First-principles data

Task: estimate the r2SCAN+rVV10 with HSE06 band edges result for Rh on Cd's site in zinc-blende CdTe (F-43m) (remark: a charge may not be stable).
Answer: highest stable charge q 2 e

Q: What does DD-RSH-CAM give for Co substituting for Sb in α-Sb₂Te₃ (remark: a further charge may be stable; this method missed its lab check)?
A: The highest stable charge q is 0.00 e and the lowest stable net charge is -1 e.

Q: What does r2SCAN with HSE06 band edges give for a F interstitial defect in Aurivillius-phase SrBi₂Ta₂O₉ (Cmc2₁, #36) (remark: a lower state may be missing; the guest may have taken a host atom's site; a further charge may be stable)?
A: The highest stable charge q is 4 e.

Task: estimate the DD-RSH-CAM result for interstitial Au in luzonite Ga3AlAs4 (P-43m) (an ordered alloy) (remark: a lower state may be missing; this method missed its lab check).
Answer: highest stable charge q 1 e and lowest stable net charge -1 e

Task: estimate the hybrid DFT (HSE06) result for P substituting for O in normal spinel MgAl₂O₄ (remark: a further charge may be stable; not checked against measurements).
Answer: highest stable charge q 3 e and lowest stable net charge -1 e

Task: estimate the DD-RSH-CAM result for In substituting for Al in rhombohedral perovskite LaAlO₃ (remark: a charge may not be stable; a further charge may be stable).
Answer: highest stable charge q 1 e

Q: What does r2SCAN with HSE06 band edges give for Ir substituting for W in monoclinic WO₃ (P2₁/c, #14) (remark: a further charge may be stable)?
A: The highest stable charge q is 3 e and the lowest stable net charge is -3 e.

Task: estimate the r2SCAN with HSE06 band edges result for a Ta interstitial defect in rhombohedral BaTiO₃ (R3m, #160) (remark: a lower state may be missing; the guest may have taken a host atom's site; a further charge may be stable).
Answer: highest stable charge q 5 e

Q: What does DD-RSH-CAM give for Nb substituting for Mg in tetragonal MgZnSe₂ (P4̄m2, #115) (ordered alloy)?
A: The highest stable charge q is 3 e and the lowest stable net charge is 0.00 e.

Q: What does DD-RSH-CAM give for a Ru interstitial defect in cubic MgZn₇Se₈ (F4̄3m, #216) (ordered alloy) (remark: a lower state may be missing; this method missed its lab check)?
A: The highest stable charge q is 2 e and the lowest stable net charge is 0.00 e.

Task: estimate the r2SCAN with HSE06 band edges result for Ru substituting for Ga in cubic Ga₃AlP₄ (P4̄3m, #215) (ordered alloy).
Answer: highest stable charge q 1 e

Task: estimate the hybrid DFT (HSE06) result for Au substituting for Mo in 2H-MoSe₂ (P6₃/mmc, #194) (remark: a further charge may be stable).
Answer: highest stable charge q 1 e

Task: estimate the DD-RSH-CAM result for Ag substituting for B in monoclinic Al₇BN₈ (Cm, #8) (ordered alloy).
Answer: highest stable charge q 1 e

Task: estimate the hybrid DFT (HSE06) result for Nb substituting for Sb in stibnite Sb₂S₃ (Pnma, #62) (Wyckoff 4c, CN = 5 (S), d_avg = 2.70 Å) (remark: a further charge may be stable).
Answer: highest stable charge q 2 e

Q: What does DD-RSH-CAM give for Nb substituting for Zr in zircon-type ZrSiO₄ (remark: this method missed its lab check)?
A: The highest stable charge q is 1 e.

Task: estimate the hybrid DFT (HSE06) result for K substituting for Al in wurtzite AlN (remark: a further charge may be stable).
Answer: highest stable charge q 2 e and lowest stable net charge -2 e

Task: estimate the r2SCAN with HSE06 band edges result for Mn substituting for Zr in HfZrO₄ (Cmmm, #65) (remark: a charge may not be stable; the carriers may be the host's own; a further charge may be stable; this method missed its lab check).
Answer: highest stable charge q 2 e

Task: estimate the r2SCAN with HSE06 band edges result for W substituting for In in cubic InAl₃P₄ (P4̄3m, #215) (ordered alloy) (remark: a further charge may be stable; a charge may not be stable).
Answer: highest stable charge q 2 e

Q: What does r2SCAN with HSE06 band edges give for Pb on Al's site in GaAl3P4 (P-43m) (an ordered alloy) (remark: a further charge may be stable; this method missed its lab check)?
A: The highest stable charge q is 1 e and the lowest stable net charge is 0.00 e.

Task: estimate the hybrid DFT (HSE06) result for Be substituting for Ti in tetragonal PbTiO₃ (P4mm, #99) (remark: a further charge may be stable).
Answer: highest stable charge q 0.00 e and lowest stable net charge -2 e

Task: estimate the DD-RSH-CAM result for a Fe interstitial defect in tetragonal Al₂SbAs (P4̄m2, #115) (ordered alloy) (remark: a lower state may be missing; a further charge may be stable; this method missed its lab check).
Answer: highest stable charge q 2 e and lowest stable net charge 0.00 e

Q: What does hybrid DFT (HSE06) give for an As interstitial defect in rhombohedral Bi₃SbTe₆ (R3̄m, #166) (ordered alloy) (remark: a lower state may be missing; a further charge may be stable; this method missed its lab check)?
A: The highest stable charge q is 3 e and the lowest stable net charge is -1 e.

Task: estimate the r2SCAN with HSE06 band edges result for Sn substituting for Mg in orthorhombic MgZnO₂ (Pmc2₁, #26) (ordered alloy) (remark: a further charge may be stable).
Answer: highest stable charge q 2 e and lowest stable net charge 0.00 e

Q: What does DD-RSH-CAM give for Gd substituting for Li in trigonal LiNbO₃ (remark: a further charge may be stable)?
A: The highest stable charge q is 2 e and the lowest stable net charge is 0.00 e.

Q: What does hybrid DFT (HSE06) give for Ca substituting for Be in alpha-BeO?
A: The highest stable charge q is 1 e and the lowest stable net charge is -2 e.

Task: estimate the DD-RSH-CAM result for Rh on B's site in zinc-blende BP (F-43m) (remark: a charge may not be stable).
Answer: highest stable charge q 2 e

Q: What does DD-RSH-CAM give for vanadium substituting for Bi in rhombohedral Bi₂Te₃ (remark: a further charge may be stable; this method missed its lab check)?
A: The highest stable charge q is 0.00 e and the lowest stable net charge is -1 e.

Task: estimate the hybrid DFT (HSE06) result for Hf substituting for Bi in paraguanajuatite (Bi₂Se₃) (remark: a further charge may be stable; this method missed its lab check).
Answer: highest stable charge q 1 e and lowest stable net charge 0.00 e

Q: What does r2SCAN with HSE06 band edges give for Ca on Al's site in InAlP2 (P-4m2) (remark: a further charge may be stable; this method missed its lab check)?
A: The highest stable charge q is 0.00 e and the lowest stable net charge is -1 e.

Q: What does r2SCAN+rVV10 with HSE06 band edges give for C substituting for S in galena (PbS) (Fm3̄m, #225) (remark: a charge may not be stable; a further charge may be stable; this method missed its lab check)?
A: The highest stable charge q is 2 e and the lowest stable net charge is -2 e.

Q: What does DD-RSH-CAM give for a Mo interstitial defect in cubic MgZn₃Se₄ (P4̄3m, #215) (ordered alloy) (remark: a lower state may be missing; this method missed its lab check)?
A: The highest stable charge q is 3 e and the lowest stable net charge is 0.00 e.

Task: estimate the r2SCAN with HSE06 band edges result for S on O's site in α-Al2O3 (R-3c) (remark: a further charge may be stable).
Answer: highest stable charge q 5 e